Ni<sub>2</sub>Sc<sub>3</sub> [No. 127], (310) surface, without spin polarization; r2SCAN meta-GGA; vacuum work function: 3.37 eV
Ga<sub>3</sub>Ti<sub>2</sub>Zr<sub>3</sub> [No. 193], (10-10) surface, slab: large; r2SCAN meta-GGA; adsorption energy E<sub>ads</sub> of H at the r2SCAN level: -1.351 eV
CaHgO2 [R-3m]; HSEsol; magnetic moment per atom: 0.00 Bohr magnetons per atom
CuGePSe [No. 29]; r2SCAN meta-GGA; magnetic moment per atom: 0.00 Bohr magnetons per atom
Cr3Pd13 [Amm2]; r2SCAN meta-GGA; atomic volume: 14.8 Å^3/atom
Sn<sub>2</sub>Ba<sub>3</sub>S<sub>7</sub> [No. 14]; HSE06 hybrid DFT; calculated E<sub>gap</sub>: 3.33 eV
brookite TiO2 [Pbca]; r2SCAN meta-GGA; ρ<sub>calc</sub>: 4.12 g cm⁻³; energy relative to the most stable decomposition products: -146 meV/atom; crystal binding energy relative to isolated atoms: 6.78 eV/atom; vs measured: density = 4170 kg/m³ (brookite); TiO2 (rutile, P42/mnm): cohesive energy = 6.5805 eV per atom (0 K)
ScB<sub>4</sub> [No. 127], (221) surface; DFT-LDA; vacuum work function: 4.48 eV
Mg<sub>2</sub>BaO<sub>3</sub> [No. 36]; r2SCAN meta-GGA; ρ<sub>calc</sub>: 4.29 g cm⁻³; crystal binding energy relative to isolated atoms: 5.14 eV/atom
RhNiSr<sub>3</sub>O<sub>6</sub> [No. 167]; r2SCAN meta-GGA; ρ<sub>calc</sub>: 5.92 g cm⁻³; energy relative to the most stable decomposition products: 0 meV/atom; crystal binding energy relative to isolated atoms: 5.13 eV/atom; density of states at the Fermi energy: 0.32 per eV per atom
HgGeN<sub>2</sub> [No. 33]; HSE06 with spin-orbit coupling where it matters, at 300 K; n-type DOS effective mass m<sub>d</sub>* at the HSE06 level: 0.14 m₀
ordered CdSe<sub>0.5</sub>S<sub>0.5</sub> [No. 156]; r²SCAN+D4; magnetic moment per atom: 0.00 Bohr magnetons per atom
Ag8BiGa7Se8S8 [P1]; r²SCANh; atomic volume: 23.7 Å^3/atom
orthorhombic perovskite magnesium titanate; r2SCAN meta-GGA; shear elastic modulus: 117 GPa; tensile modulus: 295 GPa
Sn<sub>8</sub>FeZn<sub>7</sub>Cu<sub>16</sub>S<sub>32</sub> [No. 82]; r2SCAN meta-GGA; atomic volume: 19.8 Å^3/atom
HgAg<sub>2</sub>GeTeSe<sub>3</sub> [No. 8]; r²SCAN+rVV10 (remark: with most of the surface rearranged); elongation of the equilibrium crystal habit: 1.01; particle flatness (Wulff model): 1.1; surface area fraction of the dominant form on the equilibrium crystal shape: 30 %; average surface energy γ<sub>avg</sub> of the Wulff particle: 0.382 J/m²; E<sub>form</sub> (5 nm NP): -0.099 eV/atom; sphericity of the Wulff shape: 0.93
ordered AgIn<sub>0.5</sub>Ga<sub>0.5</sub>Te<sub>2</sub> [No. 82], (102) surface; r2SCAN meta-GGA; surface energy σ: 0.32 J/m²
SnTi<sub>2</sub>PbO<sub>6</sub> [No. 38]; G₀W₀@r²SCAN (with r²SCAN's spin-orbit coupling added); calculated spin-orbit-corrected G0W0 minimum direct gap: 3.03 eV; calculated G₀W₀+SOC gap difference E<sub>g</sub>(direct) − E<sub>g</sub>(fundamental): 0.00 eV
Nb<sub>5</sub>Ta<sub>4</sub>Ti<sub>2</sub> [No. 2]; r2SCAN meta-GGA; atomic volume: 17.9 Å^3/atom
Ti<sub>3</sub>C<sub>2</sub>N [No. 71]; r2SCAN meta-GGA; bulk modulus: 276 GPa
CuPtAsS2 [Cmc21]; r2SCAN meta-GGA; ρ<sub>calc</sub>: 7.55 g cm⁻³; crystal binding energy relative to isolated atoms: 4.15 eV/atom; density of states at the Fermi energy: 0.036 per eV per atom; vs measured: CuPtAsS2 (daomanite, Ama2): density = 7.57 g/cm³
Hf<sub>4</sub>BN<sub>3</sub> [No. 12]; r2SCAN meta-GGA; shear elastic modulus: 179 GPa; tensile modulus: 433 GPa
TaLiO<sub>2</sub> [No. 194]; r²SCAN+U; E<sub>f</sub>: -2.66 eV/atom
Tc<sub>2</sub>TiPa [No. 225]; r2SCAN meta-GGA; E<sub>f</sub>: -0.36 eV/atom